First-principles data

RhSbSe2S [Pnma] was studied in DFT-HSE06, where its computed minimum direct band gap equals 1.52 eV.